Simulation summary

hexagonal GaN, Zr_i diffusion, path: the lowest for long-range travel within one plane, charge +2; PBEsol (remark: not checked against measurements); migration barrier 1.52 eV
lone copper atom adsorbed on the (100) plane of its own fcc crystal (Cu), surface reconstruction not considered; r²SCAN (remark: this method missed its lab check); migration barrier 0.61 eV; activation energy of diffusion, formation plus migration 1.29 eV
ZrN in No. 225, Ti_i diffusion; r²SCAN (remark: not checked against measurements); migration barrier (in all three dimensions) 0.69 eV; solution energy at the highest saddle (against bulk Ti) 8.95 eV
NiAl in Pm-3m, Mo migration by the vacancy mechanism, on Al's site, paired with a vacancy of Al; RPBE on r2SCAN geometries (remark: not checked against measurements; activation energies built on it missed their lab check); migration barrier (in all three dimensions) 2.06 eV; top of the highest hop in which the guest moves (above the lowest guest-vacancy pair) 2.06 eV
ferroelectric orthorhombic HfO2, He_i diffusion, path: the lowest for long-range travel along one line, charge 0; r²SCAN (remark: not checked against measurements); migration barrier 1.44 eV
beta-Si3N4 in No. 176, Pt_i diffusion, path: the lowest for long-range travel along one line, charge 0; HSE06 (remark: not checked against measurements); migration barrier 0.52 eV; migration volume (positive if pressure raises the barrier) -0.1 Å³; slope of the migration barrier with tensile biaxial strain in the (001) plane -27 meV/%; slope of the migration barrier with tensile strain under uniaxial stress along [100] (minimum over orientations) -87 meV/%; slope of the migration barrier with tensile strain under uniaxial stress along [100] (maximum over orientations) 52 meV/%
orthorhombic NiSi in No. 62, diffusion of the Zr_Ni-V_Ni complex, path: the lowest for long-range travel along one line; RPBE (remark: not checked against measurements); migration barrier 1.92 eV
body-centered cubic W, He_i diffusion, path: the lowest for long-range travel; RPBE; migration barrier 0.06 eV
HfC in Fm-3m, Cu migration by the vacancy mechanism, on Hf's site, paired with a vacancy of Hf; PBEsol on r2SCAN geometries (remark: not checked against measurements; a lower path may be missing; activation energies built on it missed their lab check); migration barrier (in all three dimensions) 5.55 eV; top of the highest hop in which the guest moves (above the lowest guest-vacancy pair) 4.98 eV
the Si adatom on Si-terminated C54 TiSi2(011), top atoms shifted to the lowest form found in the cut's own cell, with a the shortest axis and c the longest; RPBE (remark: the same calculation in r2SCAN missed its lab check on pure metals' adatoms; its lowest form is Si vacancy plus 2 × Si adatom; a lower path may exist; this form of the face wouldn't be stable in equilibrium); migration barrier (along [-100]) 0.88 eV; migration barrier counted from the lowest metastable state on its path (along [-100]) 0.66 eV; migration barrier (across [-100]) 1.03 eV; migration barrier counted from the lowest metastable state on its path (across [-100]) 0.81 eV
Ti3SiC2 in P63/mmc, Cu migration by the interstitial mechanism; PBEsol on r2SCAN geometries (remark: not checked against measurements); migration barrier (within the (001) plane) 0.44 eV; upper bound on the migration barrier (in all three dimensions) 6.73 eV; solution energy at the highest saddle (against bulk Cu) 1.17 eV
rutile SnO2 in No. 136, diffusion of the W_Sn-V_Sn complex, path: the lowest for long-range travel along one line, charge -2; HSE06 (remark: not checked against measurements); migration barrier 4.06 eV; migration volume (positive if pressure raises the barrier) 3.5 Å³; slope of the migration barrier with tensile biaxial strain in the (001) plane -109 meV/%; slope of the migration barrier with tensile strain under uniaxial stress along [100] (minimum over orientations) -86 meV/%; slope of the migration barrier with tensile strain under uniaxial stress along [100] (maximum over orientations) 41 meV/%
Al2Cu in No. 140, vacancy-mediated migration of Au, Al-site substitutional–vacancy pair, vacancy also on the Al site; optB86b-vdW on r2SCAN geometries (remark: not checked against measurements; an upper bound; activation energies built on it missed their lab check); migration barrier (along [001]) 0.40 eV; upper bound on the migration barrier (within the (110) plane) 0.62 eV; upper bound on the migration barrier (in all three dimensions) 0.76 eV; top of the highest hop in which the guest moves (above the lowest guest-vacancy pair) 0.37 eV
rock-salt MgO, diffusion of the Na_Mg-V_Mg complex, path: the lowest for long-range travel, charge -3; HSE06 (remark: the pair may not be bound; not checked against measurements); migration barrier 1.71 eV
Y adatom on Al-terminated D019 Al3Y(10-11), non-reconstructed surface, lowest-γ termination; RPBE (remark: the same calculation in r2SCAN missed its lab check on pure metals' adatoms; its lowest form is Y on Al's site plus Al adatom; this ideal face wouldn't be stable in equilibrium); migration barrier (along [010]) 0.68 eV; activation energy of diffusion, formation plus migration (along [010], stoichiometric crystal at 300 °C) 1.94 eV; migration barrier counted from the lowest metastable state on its path (along [010]) 0.34 eV
self-adatom on the (0001) surface of hexagonal close-packed ruthenium, larger surface supercell with 150 sites in total, non-reconstructed; r²SCAN (remark: this method missed its lab check; uses lower magnetic states in which it wasn't relaxed); migration barrier 0.59 eV
diffusion of the Sc self-interstitial along the Σ11 (113)[1-10] symmetric tilt grain boundary in L12 Al3Sc; RPBE (remark: not checked against measurements; a path might leave an antisite behind); migration barrier (along [1-10]) 1.43 eV
Mo in No. 229, vacancy-mediated migration of Cu, Mo-site substitutional–vacancy pair, vacancy also on the Mo site; PBEsol on r2SCAN geometries (remark: not checked against measurements); migration barrier (in all three dimensions) 1.20 eV; top of the highest hop in which the guest moves (above the lowest guest-vacancy pair) 0.48 eV; solute-vacancy binding energy (positive if they attract) 0.18 eV
RuSi in Pm-3m, Si vacancy; RPBE (remark: the same calculation in r2SCAN missed its lab check on diffusion in compounds); migration barrier 1.77 eV; activation energy of diffusion, formation plus migration (stoichiometric crystal at 300 °C) 2.43 eV
TiN in Fm-3m, Fe migration by the vacancy mechanism, on N's site, paired with a vacancy of N; optB86b-vdW on r2SCAN geometries (remark: not checked against measurements; activation energies built on it missed their lab check); migration barrier (in all three dimensions) 2.42 eV; top of the highest hop in which the guest moves (above the lowest guest-vacancy pair) 0.68 eV
aluminum vacancy on the aluminum/copper-terminated (20-1) face of CuAl in the C2/m structure, ideal cut, cell with β = 125°; PBEsol (remark: the same calculation in r2SCAN missed its lab check on pure metals' adatoms; a lower form of the defect may exist; another, rearranged cut of this plane is lower; this ideal face wouldn't be stable in equilibrium); migration barrier (along [0-10]) 0.92 eV; activation energy of diffusion, formation plus migration (along [0-10], stoichiometric crystal at 300 °C) 1.93 eV; migration barrier (across [0-10]) 0.92 eV; activation energy of diffusion, formation plus migration (across [0-10], stoichiometric crystal at 300 °C) 1.93 eV
hexagonal La2O3 in No. 164, diffusion of the In_La-V_La complex, path: the lowest for long-range travel within one plane, charge -3; r²SCAN (remark: not checked against measurements); migration barrier 1.48 eV
LaSi2 in No. 141, La vacancy; PBEsol (remark: the same calculation in r2SCAN missed its lab check on diffusion in compounds; a lower path may exist); migration barrier (in the basal plane) 3.42 eV; activation energy of diffusion, formation plus migration (in the basal plane, stoichiometric crystal at 300 °C) 4.33 eV; migration barrier (along c) 3.42 eV; activation energy of diffusion, formation plus migration (along c, stoichiometric crystal at 300 °C) 4.33 eV
bixbyite In2O3 in Ia-3, He migration by the interstitial mechanism, path: the lowest for long-range travel, charge 0; r²SCAN (remark: not checked against measurements); migration barrier 0.96 eV; migration volume (positive if pressure raises the barrier) 2.5 Å³; slope of the migration barrier with tensile biaxial strain in the (001) plane (minimum over orientations) -40 meV/%; slope of the migration barrier with tensile biaxial strain in the (001) plane (maximum over orientations) -12 meV/%; slope of the migration barrier with tensile strain under uniaxial stress along [110] (minimum over orientations) -36 meV/%; slope of the migration barrier with tensile strain under uniaxial stress along [110] (maximum over orientations) 15 meV/%
β-Ga2O3 in No. 12, diffusion of the Zn_Ga-V_Ga complex, path: the lowest for long-range travel along one line, charge -4; HSE06 (remark: the pair may not be bound; not checked against measurements); migration barrier 2.16 eV
diffusion of the Co vacancy along the coincidence interface of Si-terminated CoSi2(111) with β-Si3N4(0001), 4:1 heterointerface supercell, azimuthal angle 0°, misfit strain of -1.2% and -1.2% accommodated in Si3N4; r²SCAN (remark: this method missed its lab check; an idealized interface); migration barrier (along [-101]) 3.19 eV; migration barrier (along [1-21]) 3.19 eV; migration barrier in the easiest direction minus the bulk's 0.56 eV; migration barrier in the easiest direction minus the bulk's, plus the segregation energy -0.29 eV
the Ni adatom on Si-terminated fluorite NiSi2(311), ideal cut, lowest-energy termination; r²SCAN (remark: this method missed its lab check on pure metals' adatoms; its lowest form is Ni on Si's site plus Si adatom; a lower path may exist; a lower form of the defect may exist; this ideal face wouldn't be stable in equilibrium); migration barrier (along [0-11]) 0.85 eV; migration barrier counted from the lowest metastable state on its path (along [0-11]) 0.77 eV; saddle-point energy relative to the unreconstructed defect (along [0-11]) 0.76 eV; migration barrier (across [0-11]) 1.75 eV; migration barrier counted from the lowest metastable state on its path (across [0-11]) 1.66 eV
fcc Ag, diffusion of the Si_Ag-V_Ag complex, path: the lowest for long-range travel; PBEsol; migration barrier 0.46 eV
the Os adatom on Al-terminated CsCl-type OsAl(111), ideal cut, lowest-energy termination; r²SCAN (remark: this method missed its lab check on pure metals' adatoms; uses lower magnetic states in which it wasn't relaxed; this ideal face wouldn't be stable in equilibrium); migration barrier 1.65 eV
diffusion of the Si vacancy along the coincidence interface of tetragonal MoSi2(110) with Ti(0001), 4:9 surface unit cells, twist angle 0.1°, in-plane strain in Ti of 2.8% and 2.5%; RPBE (remark: the same calculation in r2SCAN missed its lab check; an idealized interface); migration barrier (along [-111]) 1.99 eV; migration barrier (in the plane, perpendicular to [-111]) 1.99 eV; migration barrier in the easiest direction minus the bulk's 1.46 eV; migration barrier in the easiest direction minus the bulk's, plus the segregation energy -0.16 eV
diffusion of the Si self-interstitial along the coincidence interface of C54 TiSi2(001) with bcc Ta(110), matched at 6:15 surface cells, rotated by 10.7°, Ta strained by 1.6% and 0.2%, with a the shortest axis and c the longest; PBEsol (remark: the same calculation in r2SCAN missed its lab check; an idealized interface; metastable, as the host can rebuild around the defect; may depend on the cell's width); migration barrier (along [110]) 1.15 eV; migration barrier (in the plane, perpendicular to [110]) 1.15 eV; migration barrier in the easiest direction minus the bulk's 1.06 eV; migration barrier in the easiest direction minus the bulk's, plus the segregation energy -0.84 eV
cubic BAs, Cl_i diffusion, path: the lowest for long-range travel, charge +1; r²SCAN (remark: not checked against measurements); migration barrier 1.62 eV; migration volume (positive if pressure raises the barrier) 1.9 Å³; slope of the migration barrier with tensile biaxial strain in the (001) plane (minimum over orientations) -104 meV/%; slope of the migration barrier with tensile biaxial strain in the (001) plane (maximum over orientations) 130 meV/%; slope of the migration barrier with tensile strain under uniaxial stress along [110] (minimum over orientations) -98 meV/%; slope of the migration barrier with tensile strain under uniaxial stress along [110] (maximum over orientations) 88 meV/%